First-principles data

DFT-PBEsol gives monoclinic Ag2Au3Sn [C2/m, monoclinic] (under biaxial strain of +1.2% in the (001) plane) a lattice constant a of 9.103 Å, a lattice constant b of 4.931 Å, a lattice constant c of 5.712 Å, a density of 14.13 g/cm³, a mean distance to the nearest neighbour of 2.824 Å and a shortest distance from Au to its first shell of neighbours of 2.808 Å.
DFT-PBE gives rhombohedral CdTe2Zn [R3m, rhombohedral] (under biaxial strain of -2.4% in the (0001) plane) a lattice constant a of 4.411 Å, a lattice constant c of 22.63 Å, a density of 5.657 g/cm³, a mean distance to the nearest neighbour of 2.706 Å, a shortest distance from Cd to its first shell of neighbours of 2.800 Å and a longest distance from Cd to its first shell of neighbours of 2.844 Å.